Ta2Ru3Si2 (space group R3m), Ru-site Ni (site 1 of 3), 1 in every 12 substituted; r²SCAN+rVV10 (remark: doubtful: the moment doesn't fit the electron count, so bands are partly filled on this k-mesh); net spin moment of the cell: 1.778 μB; largest spin moment on one atom: 0.492 μB